MACE-MPA-0 (machine-learned potential) predicts that CoRu5Mo2 [Amm2, orthorhombic] has a wavenumber of the lowest-lying optical phonon at the Brillouin zone centre (negative if imaginary) of 101.0 cm^-1.
rigid-ion Morse (force field) gives ZnCaO2 [P-4m2, tetragonal] (+0.75% biaxial strain in the (001) plane) (remark: doubtful: it relaxed to a cell whose proportions differ from the given one's by over 8%) a wavenumber of the lowest-lying optical phonon at the Brillouin zone centre (negative if imaginary) of 159.5 cm^-1.
SevenNet-0 (machine-learned potential) predicts that h-magnesium monoxide (at 4 GPa) has a wavenumber of the lowest-lying optical phonon at the Brillouin zone centre (negative if imaginary) of 275.5 cm^-1.
MACE-MPA-0 (machine-learned potential) gives SnPbSc2O6 [P4/mmm, tetragonal] a wavenumber of the lowest-lying optical phonon at the Brillouin zone centre (negative if imaginary) of -286.0 cm^-1.